We ran CCSD(T)//PBE0-D3(BJ) on the gas-phase reaction Ge(vinyl)4 → GeH(vinyl)3 + C2H2 (remark: not checked against measurements; a lower saddle may have been missed) and found that its ΔH‡ (298 K), one step is 370.5 kJ/mol.
We ran optB88-vdW//r2SCAN+rVV10 on the reaction RuO4 → RuO4* (in which the surface's Si-N bond parts) at a full inhibitor layer of methanesulfonic acid (bound by MeSO3H + NH2* → CH3SO3* + NH3; 3.4 per nm²), less one molecule per cell, on amorphous Si₃N₄ film surface with NH₂ and NH site densities of 4.3 and 4.3 nm⁻², respectively (cell footprint 1.16 nm²) (remark: not checked against measurements; a structure isn't fully relaxed; from a constrained structure, not a true saddle; its edge-sharing tetrahedra may be unusually reactive; one patch of a glass that a learned potential made; the slab has a lower form) and found that its ETS − E(separated reactants) is 2.82 eV, its activation barrier relative to the adsorbed state is 3.61 eV and its TS energy on the inhibited surface relative to that on the uninhibited surface, each at its best site is 2.63 eV.
We ran r2SCAN-D4//ωB97X-D3(BJ) on the gas-phase dissociative ionization e⁻ + NbO(OMe)2 → Nb(OMe)2⁺ + O + 2 e⁻ (remark: not checked against measurements) and found that its thermodynamic energy threshold E_thr at 0 K is 14.27 eV.
When Ag single atom + V_S(top) in free-standing 1T-TiS₂ monolayer (adsorbed from above) is calculated with r2SCAN+rVV10, the QB(Ag) is -0.10 e, the Hirshfeld spin moment of Ag is 0.00 μB, the total magnetization is 0 μB and the nearest-neighbour Ag–Ti distance is 2.82 Å.
When the etch step *Ru + *O → RuO(g) (the Ru is an adatom, and takes O from the terrace) on O-covered Ru(0001) (1.0 O atoms per nm² on the terrace) (simulation cell with a 1.01 nm² cross-section parallel to the surface) is calculated with r2SCAN+rVV10 (remark: not checked against measurements), the ΔE_rxn before desorption of the products is 0.32 eV.
We ran ωB97X-D3(BJ) on the product complex of the gas-phase ligand exchange Ir(acac)(cod) + Si2H6 → IrH(cod) + CH3C(O)CHC(CH3)OSiH2SiH3 (singlet; acac: acetylacetonate, cod: 1,5-cyclooctadiene) and found that its Ir-O internuclear distance for the bond broken in going from reactants to products is 2.09 Å, its Ir-O MBO (bond broken on reaction) is 0.38, its Si-H internuclear distance for the bond broken in going from reactants to products is 2.59 Å, its Si-H MBO (bond broken on reaction) is 0.07, its Ir–H distance (bond formed in the reaction) is 1.64 Å and its MBO of the Ir–H bond that forms in the reaction is 0.74.
When the reaction [TaO(OH)₃(H₂O)₂] + H₂NSO₃⁻ + H⁺ ⇌ [Ta(H₂NSO₃)(OH)₄(H₂O)] + H₂O in aqueous solution (ligand, in any protonation state: sulfamate) is calculated with r2SCAN-D4/SMD//B3LYP-D4 with 12 explicit outer waters (remark: not checked against measurements, and ωB97M-V/SMD's mean absolute error on binding constants is 1.8 log units), the log K at 25 °C is -0.7.
We ran optB88-vdW//rev-vdW-DF2 on RhHCl₂* → RhCl₂* + H* on Al/Rh-terminated RhAl(110) (remark: the same calculation in rev-vdW-DF2 missed its lab check) and found that its activation barrier relative to the adsorbed reactant is 0.33 eV.
We ran r2SCAN + T-matrix and Boltzmann transport on Au on Ge's site in zinc-blende GeSi (F-43m) (ordered model, charge -1, no free-carrier scattering, 1e20 defects/cm³) (remark: this method missed its lab check on dopants that give free carriers; rough, as its electronic state depends on the k-points; the real, disordered material conducts heat much less well; sensitive to a small gap between the defect's levels) and found that its relative decrease in lattice thermal conductivity κL at 300 K is 79 % and its additional thermal resistivity at 300 K is 29 m K/kW.
We ran transition-state theory on ωB97M-V//r2SCAN+rVV10 on the reaction O-H* + Ru(tmm)(CO)3 → O-Ru(CO)3(tmm·H)* (Ru(tmm)(CO)3 = tricarbonyl(trimethylenemethane)ruthenium) at a full inhibitor layer of acetylacetone (enol) (bound by Hacac + OH* → C5H7O2* + H2O; 3.1 per nm²) on amorphous Ta₂O₅ with 4.7×10¹⁴ OH/cm² (1.27 nm² supercell, gas pressure 10 Pa) (remark: not checked against measurements; one patch of a glass that a learned potential made; the product can fall back, so it assumes a further step that takes 1 s; the slab has a lower form; with estimated vibrations) and found that its log10 of the site-normalised net rate (s⁻¹) at 150 °C, parallel reactions not considered is -14.8, its log10 of the site-normalised net rate (s⁻¹) at 250 °C, parallel reactions not considered is -14.5 and its log10 of the site-normalised net rate (s⁻¹) at 350 °C, parallel reactions not considered is -14.4.
When a native O interstitial neighboring a substitutional Zr impurity at the Hf site in monoclinic HfO₂ (P2₁/c) (charge +2, atom: Zr with 7 O at 2.05 to 2.41 Å, part of the defect) is calculated with DFT-r2SCAN, the ground-state q_Bader(Zr) is 2.66 e.
When a C atom (bonded to 2 H, N and C) of intact adsorbed BuNH2 on dried amorphous SiO2, with strained, exposed Si and 1.4 free OH per nm² (coverage 0.69 per nm²) is calculated with r2SCAN ΔSCF on r2SCAN+rVV10 geometries (remark: not checked against measurements; one small patch, and a learned potential made the glass; the surface is metastable, as it has a lower form), the core-level C 1s binding-energy shift (relative to C bonded to 2 H, N and C in gaseous BuNH2) is 1.25 eV, the initial-state part of the C 1s shift (relative to C bonded to 2 H, N and C in gaseous BuNH2) is 2.03 eV and the final-state (screening) part of the C 1s shift (relative to C bonded to 2 H, N and C in gaseous BuNH2) is -0.78 eV.
We ran HSE06 on r2SCAN geometries on an In atom (bonded to 5 O; 2.66 Å from the defect) at interstitial H (charge -1; as a hydroxyl; nearest metals Zn at 2.5 Å, Zn at 2.5 Å, Zn at 2.6 Å, In at 2.7 Å and In at 2.7 Å) in a-InGaZnO (In:Ga:Zn = 2:1:3) (remark: such values missed their lab check, which had only other elements; a learned potential made the glass; metals trap two of the electrons, and in HSE06 such forms are almost never as stable as charge +1; includes a lasting rearrangement of the glass) and found that its ¹¹⁵In quadrupolar coupling constant C_Q is -330 MHz.
We ran HSE06//r2SCAN+rVV10 on the reaction OH(surface) + 1/2 F2(g) → F(surface) + 1/2 O2(g) + 1/2 H2(g) on AlN(10-10), with one OH on each top Al and one H on each top N, after replacing 6.5 OH per nm² by F (simulation cell with a 0.93 nm² cross-section parallel to the surface) (remark: not checked against measurements; the starting surface has a lower form) and found that its average ΔE of reaction over the coverage range from zero to the present coverage is -0.77 eV.
When half-Heusler BiAuCa (r2SCAN-relaxed structure) is calculated with LAK (remark: without dispersion, so weakly bound layers or chains may lie too far apart), the G/A (ballistic) across (001) is 0.0556 ×10¹⁵ S/m², the G/A (ballistic) across (110) is 0.0552 ×10¹⁵ S/m² and the G/A (ballistic) across (111) is 0.0526 ×10¹⁵ S/m².
We ran PBEsol + dilute-defect thermodynamics on antisite Ru on the Al sublattice in Al₃Ru₂ (I4/mmm) (Al 4e site) (remark: not checked against measurements; it's magnetic in only some functionals) and found that its effective defect formation energy in the stoichiometric compound at low temperature is 1.83 eV.
When an O atom (neighbours Ga at 1.80 Å (which has 4 O), Zn at 1.88 Å (4 O), Zn at 1.93 Å (5 O)) in amorphous Ga-Zn mixed oxide with a molar Ga-to-Zn ratio of 1:2 (melt-quench model no. 2, without defects) is calculated with DFT-r2SCAN (remark: not checked against measurements; a learned potential made the glass), the O 1s binding energy shift in the initial-state approximation, relative to the O mean in the pristine film is -0.63 eV.
When pyrite-type OsO₂ is calculated with DFT-r2SCAN, the lattice parameter a is 4.879 Å.
We ran LAK on r2SCAN geometries on an In atom (bonded to 6 O; 3.48 Å from the defect) at an O vacancy holding one H (charge -1; as H on metal; the missing O was bonded to 4 In; nearest metals In at 1.8 Å, In at 2.0 Å, In at 2.6 Å, In at 2.8 Å and In at 3.4 Å) in a-InGaZnO (In:Ga:Zn = 4:1:1) (remark: such values missed their lab check, which had only other elements; a learned potential made the glass; it may ionize in a larger cell; metals trap two of the electrons, and in HSE06 such forms are almost never as stable as charge +1) and found that its ¹¹⁵In quadrupolar coupling constant C_Q is 97 MHz.
When a Ga atom (neighbours O at 1.87, 1.92, 1.92 and 1.92 Å; nearest metal Ga at 2.77 Å; 1.81 Å from the defect) at an O vacancy (charge +1; the missing O was bonded to 3 Ga; nearest metals Ga at 1.5 Å, Ga at 1.8 Å, Ga at 2.3 Å, Ga at 3.2 Å and Ga at 3.3 Å) in amorphous Ga₂O₃ is calculated with DFT-r2SCAN (remark: a learned potential made the glass; this form is never the stable one in HSE06), the spin-up minus spin-down s-electron count in the atomic PAW sphere is 0.040 electrons, the p component of the local spin magnetization in the PAW sphere is 0.069 electrons and the d component of the site-projected spin magnetisation (PAW sphere) is 0.017 electrons.
When the elementary step AlH(CH₃)₂* → AlH(CH₃)* + CH₃* over the Al/Ni termination of NiAl(110) after deposition of 12.8 Al atoms per nm² (0.94 nm² of surface per periodic cell) is calculated with harmonic transition-state theory on r2SCAN+rVV10//rev-vdW-DF2 (remark: the same calculation in rev-vdW-DF2 missed its lab check on clean surfaces' barriers; an adsorbed state may be short-lived; the surface itself rearranges), the log10 of the reverse rate constant in s⁻¹ at 300 °C, per site at unit coverages is 9.2.
When BMe3 adsorbed on hydroxylated α-Al2O3(0001), with 15.3 bridging OH per nm² (associative (non-dissociative) adsorption at 0.73 nm⁻²) is calculated with r2SCAN+rVV10, the surface deformation energy is 0.52 eV, the energy cost of distorting the adsorbate from its free geometry to its adsorbed geometry is 1.24 eV, the interaction energy between the deformed adsorbate and the deformed surface is -2.31 eV and the adsorption energy contribution from nonlocal vdW correlation is -0.38 eV.
We ran r2SCAN ΔSCF on a substitutional Sn impurity at the Zn site in wurtzite ZnO (P6₃mc) (charge +2, atom: Zn with 4 O at 1.93 to 2.09 Å, 3.3 Å from the defect) (remark: such values missed their lab check, which had only other elements) and found that its Zn 2p binding energy shift with respect to the pristine bulk is 1.01 eV, its Zn 2p BE shift due to initial-state effects, relative to the perfect lattice is 1.04 eV and its final-state term of the Zn 2p CLS (referenced to the defect-free bulk) is -0.03 eV.
We ran CCSD(T)//ωB97X-D3(BJ) on H⁺ fragment ion production via e⁻ + Si₂H₃ → SiH₂Si + H⁺ + 2e⁻ in the gas phase (parent molecule: disilenyl radical) (remark: not checked against measurements) and found that its thermodynamic energy threshold E_thr at 0 K is 16.26 eV.
We ran LAK on r2SCAN geometries on an O atom (bonded to 1 In, 1 Ga and 2 Zn; 2.61 Å from the defect) at an O vacancy holding one H (charge -1; as H on metal; the missing O was bonded to 2 In and 2 Zn; nearest metals Zn at 1.9 Å, In at 2.1 Å, In at 2.1 Å, Zn at 2.5 Å and In at 3.2 Å) in amorphous In-Ga-Zn oxide (In:Ga:Zn = 5:1:6) (remark: such values missed their lab check; a learned potential made the glass; it may ionize in a larger cell; metals trap two of the electrons, and in HSE06 such forms are almost never as stable as charge +1) and found that its nuclear quadrupole coupling constant C_Q of ¹⁷O is 2.01 MHz.
When a H interstitial in c-BN (charge -1, atom: N with 4 B at 1.51 to 1.98 Å, 3.2 Å from the defect) is calculated with HSE06 ΔSCF on r2SCAN geometries (remark: such values missed their lab check), the N 1s binding energy shift with respect to the pristine bulk is -2.14 eV.
We ran DFT-HSE06 on near-interface oxygen vacancy in a-SiO₂/a-InGaZnO₄, structural model 2 (distance to interface 1 = 4.4 Å, in a-SiO₂, Si coordination number 2) (remark: one site in one model; a metastable level; this method missed its lab check) and found that its (+1/0) charge transition level above the VBM of amorphous InGaZnO₄ is 1.43 eV, its (+1/0) charge transition level below the CBM of amorphous InGaZnO₄ is 1.19 eV, its (+1/0) charge transition level above the VBM of amorphous SiO₂ is 2.66 eV and its (+1/0) charge transition level below the CBM of amorphous SiO₂ is 4.81 eV.
When an isolated pair of neutral Ni and Nb atoms (lowest electronic state found, relative to the separate atoms) is calculated with scalar-relativistic LDA (remark: not checked against measurements), the two-body interaction energy at 1.2 Å separation is 33.95 eV, the two-body interaction energy at 1.3 Å separation is 18.26 eV, the two-body interaction energy at 1.4 Å separation is 8.767 eV, the two-body interaction energy at 1.5 Å separation is 3.083 eV, the two-body interaction energy at 1.6 Å separation is -0.284 eV and the two-body interaction energy at 1.8 Å separation is -3.500 eV.
We ran r2SCAN with semicore states on a Ga atom (bonded to 5 O at 1.82 to 2.22 Å) in amorphous In-Ga mixed oxide with a molar In-to-Ga ratio of 1:1 (melt-quench model no. 2, without defects) (remark: such values missed their lab check; a learned potential made the glass; the sign means little, as η is near 1) and found that its ⁷¹Ga C_Q is -24.3 MHz.
We ran RPBE on r2SCAN+rVV10 geometries on single Au atom on freestanding monolayer 1H-MoS₂ with a V_Mo defect (remark: not checked against measurements; leaving the opening costs more) and found that its Eb for penetration through the sheet, from the landing site is 0.10 eV and its penetration barrier through the sheet from the most stable site is 0.06 eV.
When the gas-phase dissociative ionization e⁻ + WCpH → WCp + H⁺ + 2 e⁻ is calculated with PBE0-D3(BJ)//ωB97X-D3(BJ) (remark: not checked against measurements; a ground state's spin is unsure; a structure keeps a stray imaginary mode), the thermodynamic energy threshold E_thr at 0 K is 17.07 eV.
When a stack of α-In2Se3 (fourfold side up), α-In2Se3 (fourfold side down) and α-In2Se3 (fourfold side down) (bottom to top) in AcBbA CbBaC AbBcA stacking (site order: bottom to top, uppercase = anion) is calculated with r2SCAN+rVV10 (remark: not checked against measurements; rough, as the gap is nearly or fully closed), the interlayer adhesion energy per interface is 15.56 meV Å⁻², the electrostatic potential jump from the vacuum below to the vacuum above is -844.0 mV and the P_2D (out of plane, positive upward) is -7.473 pC/m.